Calculations on BaCaZnBi₂ intermetallic [Cmc2₁] (absolute temperature 300 K) with r2SCAN+rVV10 yield a lattice thermal conductivity κ_L in the a direction of 2.0 W/m·K, a lattice thermal conductivity along [010] of 1.4 W/m·K and a c-axis lattice thermal conductivity of 1.2 W/m·K.
With HSE06 with spin–orbit coupling, we obtain for electrons in La2Ag2Ti3O10 [I4/mmm] a Seebeck coefficient at 600 K and a carrier concentration of 1e+18 cm⁻³ of -525 uV/K, a Seebeck coefficient at 600 K and a carrier concentration of 1e+19 cm⁻³ of -327 uV/K, a Seebeck coefficient at 600 K and a carrier concentration of 1e+20 cm⁻³ of -133 uV/K and a Seebeck coefficient at 600 K and a carrier concentration of 1e+21 cm⁻³ of -62 uV/K.
With r2SCAN with spin–orbit coupling, we obtain for electron carriers in indium disilicate [C2/m] a Seebeck coefficient at 600 K and a carrier concentration of 1e+18 cm⁻³ of -460 uV/K, a Seebeck coefficient at 600 K and a carrier concentration of 1e+19 cm⁻³ of -266 uV/K and a Seebeck coefficient at 600 K and a carrier concentration of 1e+20 cm⁻³ of -102 uV/K.
Calculations on the titanium ruthenium telluride TiRuTe [F4̄3m] with r²SCAN (remark: signs depend on the cell's orientation) yield a piezoelectric charge coefficient d14 of -26.3 pC/N.
With r²SCAN, we obtain for La3BO3N2 [Pnma] a phonon cut-off frequency ν_max of 1192 cm-1, a maximum longitudinal phonon frequency at the Gamma point of 1192 cm-1, a DOS-weighted average phonon frequency ω_av of 363 cm-1, a Debye temperature from the first moment of the phonon density of states of 696 K, a width of the largest phonon bandgap of 170 cm-1 and a zero-point vibrational energy of 67.5 meV/atom.
Calculations on electron carriers in silver gold oxide AgAuO₂ [P2₁/c] with r2SCAN with spin–orbit coupling (remark: The undoped crystal's own electrons and holes change the coefficient by 10 μV/K or more up to 10¹⁹ per cm³ at 900 K, and the second set's often at heavier doping and lower temperature too. Those values hang on the gap, and on giving electrons and holes the same relaxation time. r2SCAN usually makes a gap too narrow. HSE06 gives these bands a gap of 1.85 eV) yield a Seebeck coefficient at 300 K and a carrier concentration of 1e+18 cm⁻³ of -565 uV/K, a Seebeck coefficient at 300 K and a carrier concentration of 1e+19 cm⁻³ of -368 uV/K, a Seebeck coefficient at 300 K and a carrier concentration of 1e+20 cm⁻³ of -179 uV/K and a Seebeck coefficient at 300 K and a carrier concentration of 1e+21 cm⁻³ of -48 uV/K.
Calculations on holes in Ta2O5 [C2] with HSE06 with spin–orbit coupling yield a Seebeck coefficient at 600 K and a carrier concentration of 1e+18 cm⁻³ of 703 uV/K, a Seebeck coefficient at 600 K and a carrier concentration of 1e+19 cm⁻³ of 506 uV/K, a Seebeck coefficient at 600 K and a carrier concentration of 1e+20 cm⁻³ of 314 uV/K and a Seebeck coefficient at 600 K and a carrier concentration of 1e+21 cm⁻³ of 156 uV/K.
With r²SCAN, we obtain for cubic lanthanum aluminate [Pm3̄m] a ν of the strongest IR band of 427 cm-1, a band strength A of the most intense IR absorption of 2350 km/mol, a total integrated IR intensity of 4671 km/mol and a highest polar LO phonon frequency of 741 cm-1.